First-principles data

DFT (r2SCAN) gives PtCu4Ga (P-3m1, trigonal) an interband contribution to ε2 at 0.5 eV of 52, an interband contribution to ε2 at 0.75 eV of 40, an interband contribution to ε2 at 1 eV of 23, an interband contribution to ε2 at 1.25 eV of 17, an interband contribution to ε2 at 1.5 eV of 14 and an interband contribution to ε2 at 2 eV of 8.6.